[PBE0-D3(BJ)/SMD//B3LYP-D4] Si–Br bond-breaking reaction of Si(SiH3)3–Br, a cluster model for Si following halogen-based etching, with HF2⁻(aq), 3 further explicit waters, etchant at 1 mol/L, associative path (remark: this method missed its lab check): Gibbs free energy of the intermediate (adduct) relative to the separated reactants at 25 °C = -11.5 kJ mol⁻¹, G_rel of the product complex (25 °C, reference: infinitely separated reactants) = -25.0 kJ mol⁻¹
[ωB97M-V/SMD//B3LYP-D4] breaking of the In-O bond in a cluster model of In2O3, In(OH)2(H2O)-OIn(OH)2(H2O), on reaction with HBr in the aqueous phase, 3 further explicit waters, etchant at 1 mol/L, its parts already together, a path on which the metal first binds the new group (remark: this method missed its lab check; a structure keeps a stray imaginary mode; includes the metal's uptake of water; the metal may hold too few waters; forms with a further bridge, which can be much lower, were left out): G(intermediate) − G(separated reactants) at 25 °C (bond intact, new non-aqua ligand on the metal) = -122.1 kJ mol⁻¹